Simulation summary

Within r2SCAN meta-GGA, Mn23C6 (Fm-3m, cubic) is found to have a square root of the per-axis mean-square displacement (MSD) of Mn at 298 K of 0.065 angstrom and a square root of the per-axis mean-square displacement (MSD) of C at 298 K of 0.075 angstrom.